Simulation summary

Q: What does r²SCAN give for Ca3AsN in Pnma, no. 62?
A: The mean longitudinal polar phonon is 39 meV.

Task: estimate the r²SCAN+rVV10 and r²SCAN result for Sr4BiPO in I4mm.
Answer: mean longitudinal polar phonon 25 meV

Task: estimate the r²SCAN result for Ba2Cu2O5 in Pna21.
Answer: mean longitudinal polar phonon 34 meV

Q: What does r²SCAN give for ordered Cd0.5Zn0.5S in P3m1, no. 156?
A: The mean longitudinal polar phonon is 39 meV.

Task: estimate the r²SCAN result for Zr3Ni4Bi4 in I-42m, no. 121.
Answer: mean longitudinal polar phonon 28 meV

Q: What does r²SCAN+rVV10 and r²SCAN give for SnTe2Se6 in C2/m, no. 12?
A: The mean longitudinal polar phonon is 20 meV.

Task: estimate the r²SCAN+rVV10 and r²SCAN result for SrYAgTe2Se in Cmcm, no. 63.
Answer: mean longitudinal polar phonon 21 meV

Task: estimate the r²SCAN result for NaTlO2 in R-3m.
Answer: mean longitudinal polar phonon 56 meV